Computed values

a regular As-As bond with added H and OH near the interface of Al2O3 on As-terminated In0.5Ga0.5As(001), 1.2 Å into the In0.5Ga0.5As from interface 1, the upper As-terminated (001) face of In0.5Ga0.5As against Al2O3
functional: HSE06
remark: one site in one model; one charge is only metastable; a lower structure may be missing; includes a wider rearrangement of the stack; this method missed its lab check
Fermi level position above the In0.5Ga0.5As VBM where the stable charge state changes between 0 and -1: 2.14 eV
Fermi level position above the In0.5Ga0.5As VBM where the stable charge state changes between 0 and -2: 1.23 eV